Simulation summary

RuO(EtCp) adsorbed on Ru(10-15) precovered with 11.8 O per nm² (1.35 nm² cell) was studied in rev-vdW-DF2 (remark: this method missed its lab check on clean surfaces; the layer rearranges into a higher form than its reference, and a lower one may exist; an adsorbate's ring lies on the surface, and has nearly left its metal; the search may have missed a lower arrangement of the layer; it binds differently on the clean surface), where its change in adsorbate binding energy from the clean surface (positive = weakened, negative = strengthened) equals 2.84 eV.

Within rev-vdW-DF2, Rh(CH2CHCH2)3 adsorbed on Rh(111) with a precoverage of 3.8 NH nm⁻² (1.57 nm² surface supercell) (remark: this method missed its lab check on clean surfaces; it may split as it lands) is found to have a change in adsorbate binding energy from the clean surface (positive = weakened, negative = strengthened) of 0.75 eV.

BH3 coadsorbed with acac on Ir(211) (acac preadsorbed at 1.6 nm⁻²) (1.82 nm² cell, acac: acetylacetonate) was studied in r2SCAN+rVV10//rev-vdW-DF2 (remark: the same calculation in rev-vdW-DF2 missed its lab check on clean surfaces; a bond is so stretched that an adsorbate may be little more than its pieces; an adsorbed state may be short-lived; the layer has a lower arrangement that the search missed; the search may have missed a lower arrangement of the layer; the clean surface was searched harder than the layer; the clean surface's cell may differ in width), where its change in adsorbate binding energy from the clean surface (positive = weakened, negative = strengthened) equals 0.59 eV.

SiH3SiH2/Si-terminated TaSi2(10-12) with an Cl precoverage of 9.2 nm⁻² (1.53 nm² surface supercell) was studied in RPBE//rev-vdW-DF2 (remark: the same calculation in rev-vdW-DF2 missed its lab check on clean surfaces; the surface itself rearranges; the layer rearranges into a higher form than its reference, and a lower one may exist; the layer has a lower arrangement that the search missed; may include a further rebuilding of the surface; the layer is metastable; the clean surface was searched harder than the layer), where its change in adsorbate binding energy from the clean surface (positive = weakened, negative = strengthened) equals 2.08 eV.

Within r2SCAN+rVV10//rev-vdW-DF2, adsorbed SiH4 on NiSi(111) (mixed Ni/Si termination, CH2CHCH2 precoverage 1.7 nm⁻²) (1.16 nm² surface supercell) (remark: the same calculation in rev-vdW-DF2 missed its lab check on clean surfaces; it may split as it lands; it binds differently on the clean surface) is found to have a change in adsorbate binding energy from the clean surface (positive = weakened, negative = strengthened) of -0.14 eV.

Within r2SCAN+rVV10//rev-vdW-DF2, Mo((CH3)3CN)2Cl2 adsorbed on Mo(110) precovered with 11.4 O per nm² (1.75 nm² surface supercell) (remark: the same calculation in rev-vdW-DF2 missed its lab check on clean surfaces; the layer rearranges into a higher form than its reference, and a lower one may exist; it may split as it lands; an adsorbed state may be short-lived; the layer has a lower arrangement that the search missed) is found to have a change in adsorbate binding energy from the clean surface (positive = weakened, negative = strengthened) of 3.45 eV.

SiH2Cl2/Si-terminated Mo3Si(110) with an F precoverage of 14.8 nm⁻² (1.35 nm² surface supercell) was studied in rev-vdW-DF2 (remark: this method missed its lab check on clean surfaces; the surface itself rearranges; the layer rearranges into a lower form than its reference; it may split as it lands; an adsorbed state may be short-lived; may include a further rebuilding of the surface; it binds differently on the clean surface), where its change in adsorbate binding energy from the clean surface (positive = weakened, negative = strengthened) equals 1.25 eV.

Al(CH3)2 adsorbed on Al/Rh-terminated RhAl(110) precovered with 11.9 F per nm² (1.01 nm² cell) was studied in r2SCAN+rVV10//rev-vdW-DF2 (remark: the same calculation in rev-vdW-DF2 missed its lab check on clean surfaces; the surface itself rearranges; the layer rearranges into a lower form than its reference; an adsorbed state may be short-lived; the layer has a lower arrangement that the search missed; may include a further rebuilding of the surface; it binds differently on the clean surface), where its change in adsorbate binding energy from the clean surface (positive = weakened, negative = strengthened) equals -1.24 eV.

Within r2SCAN+rVV10//rev-vdW-DF2, Si3H8 adsorbed on Si-terminated tetragonal MoSi2(112) precovered with 2.4 (CH3)3CN per nm² (1.65 nm² surface supercell) (remark: the same calculation in rev-vdW-DF2 missed its lab check on clean surfaces; the clean surface's cell may differ in width) is found to have a change in adsorbate binding energy from the clean surface (positive = weakened, negative = strengthened) of 0.14 eV.

Within r2SCAN+rVV10//rev-vdW-DF2, adsorbed Co(CO) on CoAl(110) (mixed Al/Co termination, CO precoverage 6.6 nm⁻²) (0.91 nm² surface supercell) (remark: the same calculation in rev-vdW-DF2 missed its lab check on clean surfaces; the energy of spin polarization is rev-vdW-DF2's; the slab's lower magnetic state isn't used) is found to have a change in adsorbate binding energy from the clean surface (positive = weakened, negative = strengthened) of 0.55 eV.

SiH2Cl2 adsorbed on Co/Si-terminated CoSi(100) precovered with 2.6 acac per nm² (1.56 nm² cell, acac: acetylacetonate) was studied in optB88-vdW//rev-vdW-DF2 (remark: the same calculation in rev-vdW-DF2 missed its lab check on clean surfaces; it may split as it lands; an adsorbed state may be short-lived; the clean surface's cell may differ in width; it binds differently on the clean surface), where its change in adsorbate binding energy from the clean surface (positive = weakened, negative = strengthened) equals 0.94 eV.

Cu(acac)2 adsorbed on Al-terminated θ-CuAl2(001) precovered with 5.5 C2H5 per nm² (1.83 nm² cell, acac: acetylacetonate) was studied in r2SCAN+rVV10//rev-vdW-DF2 (remark: the same calculation in rev-vdW-DF2 missed its lab check on clean surfaces; the surface itself rearranges; the layer rearranges into a higher form than its reference, and a lower one may exist; an adsorbed state may be short-lived; it may split as it lands; the clean surface was searched harder than the layer), where its change in adsorbate binding energy from the clean surface (positive = weakened, negative = strengthened) equals 3.52 eV.

SiH3CH3 adsorbate on CoSi2(111) (Si termination) precovered with diisopropylacetamidinate at 1.3 nm⁻² (1.49 nm² cell, iPr-amd: N,N'-diisopropylacetamidinate) was studied in optB88-vdW//rev-vdW-DF2 (remark: the same calculation in rev-vdW-DF2 missed its lab check on clean surfaces; the clean surface's cell may differ in width), where its change in adsorbate binding energy from the clean surface (positive = weakened, negative = strengthened) equals -0.03 eV.